Simulation summary

| crystal | system | method | remark | result |
|---|---|---|---|---|
| amorphous phase of In-Ga-Zn-O with 2:1:2 cation stoichiometry | O atom (of those within 4 Å) whose 1s level changes most at an O vacancy (charge 0) | r²SCAN with a full core hole | such values missed their lab check; a learned potential made the glass; some sites may ionize in a larger cell | centroid of the O K-edge absorption (over 528 to 548 eV, with 1 eV broadening, calibrated to ZnO's measured peak, mean over 16 sites) 538.57 eV; centroid of the O K-edge absorption (over 528 to 548 eV, with 1 eV broadening, calibrated to ZnO's measured peak, lowest of 16 sites) 538.13 eV; centroid of the O K-edge absorption (over 528 to 548 eV, with 1 eV broadening, calibrated to ZnO's measured peak, highest of 16 sites) 539.17 eV; scatter (1σ) of the centroid of the O K-edge absorption (over 16 sites) 0.29 eV; centroid of the O K-edge absorption (over 528 to 548 eV, with 1 eV broadening, calibrated to ZnO's measured peak, mean over the 4 sites where it's bonded to 2 Ga and 1 Zn) 538.71 eV; centroid of the O K-edge absorption (over 528 to 548 eV, with 1 eV broadening, calibrated to ZnO's measured peak, mean over the 4 sites where it's bonded to 2 In and 2 Zn) 538.49 eV |
| amorphous InGaZnO4 | random O atom, defect-free | r²SCAN with half a core hole | such values missed their lab check; a learned potential made the glass | centroid of the O K-edge absorption (over 528 to 548 eV, with 1 eV broadening, calibrated to ZnO's measured peak, mean over the 6 sites where it's bonded to 2 In, 1 Ga and 1 Zn) 538.82 eV; centroid of the O K-edge absorption (over 528 to 548 eV, with 1 eV broadening, calibrated to ZnO's measured peak, mean over the 3 sites where it's bonded to 2 In and 2 Zn) 538.68 eV; centroid of the O K-edge absorption (over 528 to 548 eV, with 1 eV broadening, calibrated to ZnO's measured peak, mean over the 3 sites where it's bonded to 3 In and 1 Ga) 538.87 eV; centroid of the O K-edge absorption (over 528 to 548 eV, with 1 eV broadening, calibrated to ZnO's measured peak, mean over the 5 sites where it's bonded to 3 In and 1 Zn) 538.55 eV; centroid of the O K-edge absorption (over 528 to 548 eV, with 1 eV broadening, calibrated to ZnO's measured peak, mean over the 5 sites where it's bonded to 1 In and 2 Ga) 539.00 eV; centroid of the O K-edge absorption (over 528 to 548 eV, with 1 eV broadening, calibrated to ZnO's measured peak, mean over the 3 sites where it's bonded to 1 In, 2 Ga and 1 Zn) 538.93 eV |